Computed values

LiInSi2O6 (001) surface (C2/c), t_film = 5.1 Å / HSE06 / electron affinity (EA) 4.09 eV
In2SnTeO8 (010) surface (Cmmm), t_film = 7.0 Å / r2SCAN / electron affinity (EA) 5.97 eV
Zn3S2Te (11-20) surface (P3m1), t_film = 7.9 Å / optB88-vdW / electron affinity (EA) 3.62 eV
Hf2TiS6, neutral point defect S_Hf in a sheet, 36-atom supercell / HISS (remark: doubtful) / electron affinity (EA) 4.99 eV
double perovskite LiLa2SbO6 (010) surface, t_film = 5.7 Å / vdW-DF-cx / electron affinity (EA) 2.71 eV
Cd3S2Te (100) surface (Imm2), t_film = 8.5 Å / HSE06 / electron affinity (EA) 3.81 eV
Sn2Ge3SeTe4 (100) surface (Imm2), t_film = 8.4 Å / HSE06 / electron affinity (EA) 4.06 eV
6H-PbI2 (P3m1), two-dimensional crystal, 1 ML / PBE0@PBE / electron affinity (EA) 3.27 eV
Na2HgSe2 (100) surface (I4/mmm), t_film = 10.6 Å / HSE06 / electron affinity (EA) 3.32 eV
RbGeSbBr6 (11-20) surface (P312), t_film = 10.8 Å / HSE06 / electron affinity (EA) 3.75 eV
CsCrSe2 (11-20) surface (R-3m), t_film = 9.6 Å / PBEsol / electron affinity (EA) 2.80 eV
VOF3 (P2_1/c), two-dimensional crystal, 1 ML / HSE06+D3(BJ) / electron affinity (EA) 5.78 eV
InAlPAs (Pmm2), (010) surface, 10.2 Å film / r2SCAN / electron affinity (EA) 4.23 eV
2H-CuAlO2 (10-10) surface (P6_3/mmc), t_film = 9.9 Å / r2SCAN+D3(BJ) / electron affinity (EA) 3.07 eV
Cs2PbSbH (010) surface (P2_1/m), t_film = 7.0 Å / r2SCAN / electron affinity (EA) 2.07 eV
Cs2CuBrCl6 (100) surface (I4/mmm), t_film = 15.0 Å / HSE06 / electron affinity (EA) 5.88 eV
Lu2ZrO5 (001) surface (Cmcm), t_film = 5.4 Å / PBEsol / electron affinity (EA) 1.64 eV
hexagonal BaBr2 (10-10) surface, t_film = 21.9 Å / MS1 / electron affinity (EA) 2.25 eV
Cu2ZrS3, point defect Se_S (next to 2 Cu and 2 Zr) in a sheet, 1/18 substitution / r2SCAN / electron affinity (EA) 4.62 eV
SrO, thin film exposing the (10-11) face, approx. thickness 15 Å, S instead of the outermost O / HSE12 / electron affinity (EA) 4.92 eV
Cs3GaF6 (11-20) surface (R-3), t_film = 13.4 Å / LDA / electron affinity (EA) 1.80 eV
Bi2SSe2 (Pnma), (001) surface, 17.3 Å film / r2SCAN+rVV10 / electron affinity (EA) 4.33 eV
Ni2P2O7 (110) surface (C2/m), t_film = 5.0 Å / BEEF-vdW (remark: not the ground state) / electron affinity (EA) 6.37 eV
CdZnSSe (010) surface (Pm), t_film = 6.0 Å / vdW-DF-cx / electron affinity (EA) 3.60 eV